DFT results

HfPdAs in P-62m, (10-10) slab, d_slab = 5.7 Å by r2SCAN+SOC → density of states N(E) averaged over approximately EF ± 0.2 eV 0.738 states/eV per atom
Bi2Sn3As6 in Cm, V substituting for Sn (site 3 of 3), 1 in 9 by DFT (PBEsol) → cell length a 7.026 Å, b-axis lattice constant 4.053 Å, lattice parameter c 18.67 Å, average of the 6 shortest interatomic distances from the doping site 2.660 Å, relative change in volume per atom -2.312 %
AuSn3Sb in P2_1/c, (001) slab, d_slab = 17.8 Å by DFT (r2SCAN) → surface formation energy 0.32 J m-2
CaSc2Pt3 in P4/mmm by hybrid DFT (HSE06) (remark: doubtful: it includes the strain energy of another functional's geometry) → ΔHf -1.25 eV/atom
Ba3AlN3 in P63/m, (0001) surface, 11.1 Å film by DFT (PBEsol) → CBM depth below vacuum 2.24 eV
CuAlTe2 in I-42d, W substituting for Cu, 1 in 8 by hybrid DFT (HSE06) (remark: doubtful) → calculated widest band gap in the vicinity of the Fermi level 0.619 eV, calculated energy separation between the highest filled and lowest empty states 0.619 eV [experimental value: undoped CuAlTe2 (chalcopyrite, I-42d): band gap = 2.06 eV (300 K)]
V-phase Sc2AlSi2, Al-site Tl (Tl_{Al}), 1 out of 6 by DFT (r2SCAN) → cell length a 6.644 Å, lattice parameter c 3.988 Å, average of the 4 shortest interatomic distances from the doping site 2.755 Å, relative change in volume per atom 1.591 %
WMo3S2Te6 in Pm, Nb substituting for Mo (site 3 of 3), 1 in 6 by mBEEF → density of states N(E) averaged over approximately EF ± 0.4 eV 0.287 states/eV per atom
TlAlPo2 in I4/mcm, (101) slab, d_slab = 8.1 Å by DFT (LDA) → CBM depth below vacuum 3.73 eV
Hf4Mn2Ir4NiPtAl4 in I-42m by SevenNet-0 (machine-learned potential) → ΔHf -0.85 eV/atom
MnAu8Cu2, (110) thin film, about 8 Å thick, orientation given in the ordered crystal's axes, with mercury in place of the outermost gold by DFT (PBEsol) → workfunction 4.69 eV
Cd4HgS4Te in Cm, (010) surface, 6.3 Å film by PET-MAD-S 1.6 (machine-learned potential) → surface formation energy 0.40 J m-2